Calculated properties

BiSb₃S₄F₄ [No. 6] was studied in PET-MAD-S 1.6+D3(BJ) (machine-learned potential) (remark: doubtful: the cell and its end members may not have kept one structure), where its alloy formation enthalpy from the Pnma parent compounds BiSF and SbSF equals 4.384 meV atom⁻¹.